{"formula": "Y3N2", "sg": "R-3m", "case": "(11-20) surface plane, slab thickness = 5.2 Å", "xc": "HSE03", "remark": "doubtful: it includes the strain energy of another functional's geometry", "γ_surf [J m-2]": 1.48}
{"formula": "MoCaO4", "sg": "I4_1/amd", "case": "(1 1 0) surface plane, slab thickness = 10.4 Å", "xc": "r²SCAN+rVV10", "γ_surf [J m-2]": 0.71}
{"formula": "MgK2H4", "sg": "I4/mmm", "case": "(0 0 1) surface plane, slab thickness = 13.4 Å", "xc": "hybrid DFT (HSE06)", "γ_surf [J m-2]": 0.12}
{"formula": "Zr5S2", "sg": "C2/c", "case": "(001) surface, 12.7 Å film", "xc": "MACE-MPA-0 (machine-learned potential)", "γ_surf [J m-2]": 1.39}
{"formula": "Cu2PtSc4Mg", "sg": "R-3m", "case": "(10-10) surface plane, slab thickness = 6.7 Å", "xc": "HISS", "remark": "doubtful: it includes the strain energy of another functional's geometry", "γ_surf [J m-2]": 1.43}
{"formula": "Co2Ge", "sg": "Pnma", "case": "(1 0 0) surface plane, slab thickness = 7.4 Å", "xc": "HISS", "remark": "doubtful: it includes the strain energy of another functional's geometry", "γ_surf [J m-2]": 0.55}
{"formula": "MgCdTe2", "sg": "R3m", "case": "(11-20) surface, 11.4 Å film", "xc": "PET-OMat-S (machine-learned potential)", "γ_surf [J m-2]": 0.25}
{"formula": "MgHN", "sg": "Ama2", "case": "(110) surface, 3.5 Å film", "xc": "WC", "remark": "doubtful: it includes the strain energy of another functional's geometry", "γ_surf [J m-2]": 0.97}